{"formula": "Mo₂B₃", "sg": "Imm2", "xc": "AM05", "remark": "doubtful: it includes the strain energy of another functional's geometry", "E_form [eV/atom]": -0.5}
{"formula": "Lu₂N", "sg": "R3̄m", "xc": "rVV10", "E_form [eV/atom]": -1.1}
{"formula": "BaSrBi₂O₂Te₃", "sg": "Cm", "xc": "PBEsol", "E_form [eV/atom]": -1.4}
{"formula": "CsNa₂Bi", "sg": "R3̄m", "xc": "MS-PBEl", "E_form [eV/atom]": -0.4}
{"formula": "ordered Zr₃ZnAl₀.₅In₁.₅", "sg": "I4mm", "xc": "PET-OMAD-S (machine-learned potential)", "E_form [eV/atom]": -0.4}
{"formula": "Sc₂Sb", "sg": "P4/nmm", "xc": "r2SCAN", "E_form [eV/atom]": -0.9}
{"formula": "Ca2Al2S2Se3", "sg": "P-3m1", "xc": "rVV10", "E_form [eV/atom]": -1.5}
{"formula": "Ba₃HfTiSnO₉", "sg": "P3m1", "xc": "LDA", "remark": "doubtful: it includes the strain energy of another functional's geometry", "E_form [eV/atom]": -3.3}
{"formula": "NaHTe", "sg": "P2₁/m", "xc": "HSE06", "E_form [eV/atom]": -0.5}
{"formula": "Co3Ni5", "sg": "P2/m", "xc": "optB88-vdW", "remark": "doubtful: it includes the strain energy of another functional's geometry", "E_form [eV/atom]": 0.0}
{"formula": "ordered HfPTe₀.₅Se₀.₅", "sg": "Imm2", "xc": "HSE06", "E_form [eV/atom]": -1.1}
{"formula": "MgLa₂GaN", "sg": "P4/mmm", "xc": "r2SCAN", "E_form [eV/atom]": -0.9}
{"formula": "SrHgAsI", "sg": "R3̄m", "xc": "r2SCAN+D3(BJ)", "E_form [eV/atom]": -1.1}
{"formula": "SrCu₂Sn", "sg": "R3̄m", "xc": "r2SCAN", "E_form [eV/atom]": -0.3}
{"formula": "Mo₃S₅Te", "sg": "P3m1", "xc": "revTPSS", "remark": "doubtful: it includes the strain energy of another functional's geometry", "E_form [eV/atom]": -0.5}
{"formula": "Ti2W", "sg": "P-3m1", "xc": "LDA", "E_form [eV/atom]": 0.0}